Computed values

| Formula | Space group | Case | Theory | Remark | Result |
|---|---|---|---|---|---|
| Nowotny–Juza lithium zinc arsenide | - | - | MS-PBEl | - | cell volume per atom 17.4 A^3/atom |
| orthorhombic HfNbN2 | Pmma | - | PET-OMat-S (machine-learned potential) | - | bulk modulus B 281 GPa |
| 2H-NbSe2 | P63/mmc | +4.5% biaxial strain in the (0001) plane | rVV10 | without LO-TO splitting | ω_max(Γ) 243 cm-1 |
| Al2Cu | C2/m | - | AM05 | - | average DOS within approximately ±0.2 eV of the Fermi level 0.305 states/eV per atom |
| MgAgGaSe2S | P1 | - | r²SCAN | - | cell volume per atom 24.2 A^3/atom |
| LiBeSb | P4/nmm | - | r²SCAN | - | average DOS within approximately ±0.2 eV of the Fermi level 0.253 states/eV per atom |
| trigonal Hf3Ti2SSe9 | P3m1 | - | rVV10 | - | lowest optical-branch frequency at the BZ center (negative for an imaginary mode) 13.31 cm-1 |
| monoclinic Al2In2PAs3 | C2/m | - | r²SCAN | - | average DOS within approximately ±0.4 eV of the Fermi level 0.389 states/eV per atom; maximum zone-centre vibrational frequency of the computational cell 255.1 cm-1; mixing energy relative to In4PAs3 and Al4PAs3 in the C2/m structure 30.26 meV atom⁻¹ |
| orthorhombic InAlPSb | Pmm2 | under 2 GPa pressure | PBEsol | - | cell volume per atom 26.1 A^3/atom |
| MgPt6Zn | Fm-3m | - | WC | - | cell volume per atom 14.9 A^3/atom |
| cubic Sc3GaO | Pm-3m | - | r²SCAN | - | a-axis lattice constant 4.336 angstrom; mass density 4.492 g/cm^3; mean nearest-neighbour (NN) spacing 2.348 angstrom; closest interatomic contact involving gallium 3.066 angstrom |
| Cs2Cu2Cl2IBr | Amm2 | +4.5% uniaxial strain along [001] | PET-MAD-S 1.6 (machine-learned potential) | - | lowest optical-branch frequency at the BZ center (negative for an imaginary mode) 36.69 cm-1 |